At the DD-RSH-CAM level, C5H5FIN [P2_1/m, no. 11] (at 4.5 gigapascals) shows a calculated E_g of 3.8 eV.